Computed values

Compound	Symmetry	System	Method	Remark	Surface energy σ [J/m²]	experiment
orthorhombic HgCs2ClBr3	Immm, #71	(100) facet, film 5.4 angstroms in thickness	BEEF-vdW	doubtful: it includes the strain energy of another functional's geometry	0.1	-
tetragonal intermetallic ScZr4Cu	P4/mmm, #123	(110) facet, film 8.9 angstroms in thickness	r2SCAN+SOC	doubtful: it includes the strain energy of another functional's geometry	1.5	-
FeAs4	C2/m	(001) surface, 9.3 Å film	r2SCAN meta-GGA	-	1.3	-
tetragonal CaCuAs (calcium copper arsenide)	I4_1md, #109	(110) facet, film 7.2 angstroms in thickness	HSE06 hybrid DFT	doubtful: it includes the strain energy of another functional's geometry	0.8	-
tetragonal CdCu2SiS4	I-42m, #121	(100) facet, film 13.5 angstroms in thickness	r2SCAN meta-GGA	-	0.9	-
trigonal Rh2Ga2Ge (rhodium gallium germanide)	P-3m1, #164	(10-10) facet, film 7.2 angstroms in thickness	AM05	doubtful: it includes the strain energy of another functional's geometry	1.6	-
trigonal intermetallic IrCu3Al6	P3m1, #156	(11-20) facet, film 4.1 angstroms in thickness	HSE06 hybrid DFT	doubtful: it includes the strain energy of another functional's geometry	1.4	-
rhombohedral intermetallic Pt3Cu4Al	R3m, #160	(11-20) facet, film 5.4 angstroms in thickness	PET-OMAD-S (machine-learned potential)	-	1.8	-
monoclinic ordered Ga0.2Al0.8P0.2As0.8	Cm, #8	(010) facet, film 4.0 angstroms in thickness	HSE06 hybrid DFT	-	0.7	-
cubic Fr2NiCl6 (francium nickel chloride)	Fm-3m, #225	(110) facet, film 10.9 angstroms in thickness	PET-MAD-S 1.6 (machine-learned potential)	-	0.2	-
tetragonal intermetallic Mg2La3Ag	P4/mmm, #123	(101) facet, film 11.0 angstroms in thickness	HSEsol	doubtful: it includes the strain energy of another functional's geometry	1.0	-
trigonal Zr2Ni4GaSb (zirconium nickel gallium antimonide)	P-3m1, #164	(10-10) facet, film 7.1 angstroms in thickness	HSE06 hybrid DFT	doubtful: it includes the strain energy of another functional's geometry	2.2	-
monoclinic intermetallic Hf2Ti4In3	C2/m, #12	(100) facet, film 20.7 angstroms in thickness	r2SCAN+D3(BJ)	-	2.1	-
PdZn5	Cmmm	(010) surface, 17.3 Å film	AM05	doubtful: it includes the strain energy of another functional's geometry	1.9	-
tetragonal intermetallic RhNi4	I4/mmm, #139	(110) facet, film 7.2 angstroms in thickness	HSE12s	doubtful: it includes the strain energy of another functional's geometry	0.6	-
orthorhombic Ti2HfSiO8	Imm2, #44	(010) facet, film 9.7 angstroms in thickness	r2SCAN meta-GGA	-	1.1	-
α-Zr2N2S	-	(11-20) facet, film 5.4 angstroms in thickness	DFT (PBEsol)	-	1.8	-
tetragonal ZrWO4 (zirconium tungsten oxide)	I4_1/amd, #141	(110) facet, film 5.2 angstroms in thickness	HSE06 hybrid DFT	doubtful: it includes the strain energy of another functional's geometry	1.3	-
tetragonal intermetallic TaCu2Al	P4/mmm, #123	(110) facet, film 4.0 angstroms in thickness	r2SCAN meta-GGA	-	1.8	-
tetragonal PrMn2Ge2 (praseodymium manganese germanide)	I4/mmm, #139	(100) facet, film 3.9 angstroms in thickness	mBEEF	doubtful: it includes the strain energy of another functional's geometry	1.2	-
monoclinic RbAg3Te2 (rubidium silver telluride)	C2/m, #12	(110) facet, film 13.0 angstroms in thickness	PET-OMat-S (machine-learned potential)	-	0.2	-
cubic wolfram	Pm-3n, #223	(110) facet, film 4.4 angstroms in thickness	HSE06 hybrid DFT	doubtful: it includes the strain energy of another functional's geometry	3.9	W (bcc, Im-3m): mean surface energy 2.8 J/m²
tetragonal intermetallic TiIn3	I4/mmm, #139	(100) facet, film 8.3 angstroms in thickness	PET-OMAD-S (machine-learned potential)	-	1.1	-
rhombohedral InCdSbS	R3m, #160	(11-20) facet, film 11.0 angstroms in thickness	DFT (PBEsol)	-	0.3	-